cyclo[CH₂CH₂CH₂CHCH]* on Al-terminated NiAl(100) | rev-vdW-DF2 | nearest-neighbour C_ads–Al_surf distance 2.02 angstrom | r_max(C–C), adsorbate-internal bonds 1.58 angstrom
CH₂C(CH₂)N on Al/Cu-terminated η2-CuAl(001) (axis setting b < c < a) | rev-vdW-DF2 | nearest-neighbour C_ads–Al_surf distance 2.04 angstrom | nearest-neighbour N_ads–Al_surf distance 1.84 angstrom | nearest-neighbour N_ads–Cu_surf distance 2.04 angstrom | C–H bond length in the adsorbate 1.10 angstrom | r_max(C–C), adsorbate-internal bonds 1.47 angstrom | C–N bond length in the adsorbate 1.33 angstrom
CCCHCC on the mixed aluminum/ruthenium-terminated RuAl (110) surface | rev-vdW-DF2 | nearest-neighbour C_ads–Al_surf distance 1.99 angstrom | nearest-neighbour C_ads–Ru_surf distance 1.99 angstrom | r_max(C–C), adsorbate-internal bonds 1.45 angstrom | C–H bond length in the adsorbate 1.10 angstrom
CO adsorbate on Al/Cu-terminated θ-phase CuAl₂(101) | rev-vdW-DF2 | nearest-neighbour C_ads–Al_surf distance 2.04 angstrom | nearest-neighbour C_ads–Cu_surf distance 2.21 angstrom | nearest-neighbour O_ads–Al_surf distance 1.88 angstrom | C–O bond length in the adsorbate 1.32 angstrom
GaMe3 adsorbed on fluorinated α-Al2O3(0001), with 5.1 terminal F and 5.1 bridging F per nm², coverage 0.73 per nm², intact | r²SCAN+rVV10 (remark: partly dissociated, with a bond stretched by over 18%; at best metastable, as a reacted form is lower in r2SCAN+rVV10; a bond of the surface opens) | shortest interfacial C-Al bond, adsorbate C to substrate Al 2.02 angstrom | shortest interfacial Ga-F bond, adsorbate Ga to substrate F 2.00 angstrom | largest-magnitude change in Ga-C bond length on adsorption (signed) 0.447 angstrom | largest-magnitude change in C-H bond length on adsorption (signed) 0.010 angstrom